At the PBEsol level, tetragonal TaVW$_4$Mo$_2$ [P$\bar{4}$m2] shows an electronic DOS in a window of about ±0.4 eV centered on the Fermi energy of 0.457 states/eV per atom. At the r2SCAN level, a neutral nitrogen interstitial in hexagonal MgAg$_6$Al [P$\bar{6}$m2] (supercell size: 24 atoms, reference: pure elements) shows an E$_f$ of 1.04 eV. At the PBEsol level, a rhombohedral Sr$_2$AsCl(10$\bar{1}$0) slab [R$\bar{3}$m] (7.7 Å slab) shows a surface formation energy of 0.76 J m-2. According to LDA, iridium incorporated on the molybdenum sublattice in C40 MoSi$_2$ (1 out of 9) has a theoretical gap between the highest occupied and lowest unoccupied levels of 0.000 eV. At the HSE06 level, rhombohedral In$_6$Al$_7$ [R$\bar{3}$m] shows a theoretical energy gap of 0.00 eV. According to N12, a tetragonal La$_3$W$_2$N$_6$(101) slab [I4/mmm] (11.7 Å slab) (remark: doubtful: it includes the strain energy of another functional's geometry) has a surface formation energy of 1.22 J m-2. According to r2SCAN, hexagonal Mg$_2$RhSi [P6$_3$/mmc] has an electronic DOS in a window of about ±0.2 eV centered on the Fermi energy of 0.207 states/eV per atom. According to r2SCAN, a tetragonal Ta$_4$Ru(110) slab [I4/m] (5.1 Å slab) has a work function of 4.13 eV. At the vdW-DF3-opt1 level, antimony incorporated on the germanium sublattice in orthorhombic Sr$_2$Rh$_5$Ge$_4$ [Fmmm] (1 out of 12) shows an electronic DOS in a window of about ±0.4 eV centered on the Fermi energy of 0.389 states/eV per atom. At the HSE06 level, a hexagonal Zr$_3$Ir$_2$PdAl$_3$(10$\bar{1}$0) slab [P$\bar{6}$2m] (6.2 Å slab) (remark: doubtful: it includes the strain energy of another functional's geometry) shows a surface formation energy of 2.29 J m-2. According to AM05, V3SiC [Cmcm] has an electronic DOS in a window of about ±0.4 eV centered on the Fermi energy of 0.624 states/eV per atom. At the WC level, monoclinic Nb$_2$MoAl$_{12}$ [Cm] shows an electronic DOS in a window of about ±0.4 eV centered on the Fermi energy of 0.456 states/eV per atom. According to LDA, palladium incorporated on the silicon sublattice in orthorhombic Mg$_2$SiO$_4$ [Cmc2$_1$] (16.7% Pd doping) (remark: doubtful) has a theoretical max. energy gap near E$_F$ of 2.032 eV. Experiment gives undoped Mg2SiO4 (forsterite, Pnma) a band gap of 8.8 eV. According to optB88-vdW, a tetragonal Nb$_5$Cr$_4$Fe(101) slab [P4/mmm] (6.0 Å slab) has an electronic DOS in a window of about ±0.2 eV centered on the Fermi energy of 1.134 states/eV per atom, a degree of spin polarisation around E$_F$ of -4.47 % and a largest local spin magnetic moment μ$_{spin}$ of 3.601 Bohr magnetons. At the PBEsol level, a tetragonal Ti$_2$Co$_2$Pd(100) slab [P4/mbm] (6.7 Å slab) shows a surface formation energy of 2.37 J m-2. According to vdW-DF3-opt2, the (100) surface of ZrTaSi [P4/nmm] (9.5 Å film) (remark: doubtful: it includes the strain energy of another functional's geometry) has a surface formation energy of 2.66 J m-2. At the r²SCAN+SOC level, the (11-20) surface of Ga4BP5 [R3m] (3.7 Å film) (remark: doubtful: it includes the strain energy of another functional's geometry) shows a surface formation energy of 0.57 J m-2. According to r2SCAN, the (111) surface of Pd6Ag2B [Fm-3m] (18.5 Å film) has an average nearest-neighbor distance of 2.239 angstrom, a height difference between the highest and lowest nuclei in the film of 16.38 angstrom and a shortest interatomic distance d$_{min}$ of 2.054 angstrom. According to LDA, a monoclinic ordered InAs$_{0.4}$Sb$_{0.6}$(110) slab [C2/m] (7.8 Å slab) (remark: doubtful: the cells may differ in a second way, such as a distortion that only some of them made, so their differences needn't come from the stated change) has an electronic DOS in a window of about ±0.2 eV centered on the Fermi energy of 0.204 states/eV per atom. At the vdW-DF3-opt2 level, a neutral hydrogen interstitial in tetragonal HfPd$_2$Ag [P4/mmm] (supercell size: 32 atoms, reference: pure elements) (remark: doubtful: it includes the strain energy of another functional's geometry) shows an E$_f$ of 0.31 eV. At the PBEsol level, monoclinic W$_2$Mo$_2$Si$_6$GeC$_9$ [Cm] (two widely spaced dopants) shows an electronic DOS in a window of about ±0.4 eV centered on the Fermi energy of 0.401 states/eV per atom. According to HSE06, a tetragonal BaCuAs(110) slab [I4$_1$md] (7.8 Å slab) has an electron affinity χ of 2.67 eV. According to r2SCAN, a neutral nickel-on-silver antisite defect in trigonal Ni$_7$Ag$_2$ [P$\bar{3}$1m] (Ni-rich limit, 27-atom supercell) (remark: doubtful: it includes the strain energy of another functional's geometry) has an E$_f$ of 0.25 eV. At the PBEsol level, phosphorus incorporated on the arsenic sublattice in tetragonal Ni$_5$SiAs [P4/mmm] (1 out of 4) shows an electronic DOS in a window of about ±0.4 eV centered on the Fermi energy of 0.523 states/eV per atom.